DFT results

Within HSE06, Li4TiO4 (space group Cmcm) is found to have a calculated E_g (direct) of 6.54 eV.
Zr3Ti3W4S20 (space group P3) was studied in r2SCAN+rVV10, where its calculated E_g (direct) equals 0.21 eV and its calculated E_g (with SOC) equals 0.09 eV.
Sr2Si3O8 (space group P21/c) was studied in HSE06, where its calculated E_g (direct) equals 6.16 eV.
B₂AsP (space group Pca2₁, No. 29) was studied in HSE06, where its calculated E_g (direct) equals 1.97 eV.